Calculated properties

monoclinic zirconia, substitutional yttrium impurity at the zirconium site, charge -1, atom: Zr with 7 O at 2.00 to 2.28 Å, 4.0 Å from the defect
functional: r2SCAN
Bader charge of Zr (ground state): 2.65 e
change in the Bader charge of Zr (from the perfect crystal): -0.01 e